Computed values

According to HSE06-D3(BJ)//r²SCAN+rVV10, a neutral Ga atom on Si's site in clean Si(001)-2×1, with its top two layers of Ge (2.36 nm² cell) (remark: r2SCAN+rVV10 missed its lab check; includes a rearrangement of the surface; its electronic state is in doubt) has an energy change on moving the atom from the ninth to the third layer, beneath a dimer row of -0.55 eV.

At the RPBE//r²SCAN+rVV10 level, a neutral Sn atom on Si's site in clean Si(001)-2×1, with its top layer of P (cell area 2.36 nm²) (remark: r2SCAN+rVV10 missed its lab check; includes a rearrangement of the surface) shows a segregation energy from the ninth atomic layer to the third atomic layer (under a dimer row) (negative if favourable) of 0.36 eV.

At the RPBE//r²SCAN+rVV10 level, a neutral S atom on Si's site in Si(001)-(2×1):Cl (2.36 nm² supercell) (remark: r2SCAN+rVV10 missed its lab check; includes a rearrangement of the surface) shows an energy change on moving the atom from the ninth to the third layer, beneath a dimer row of -0.17 eV.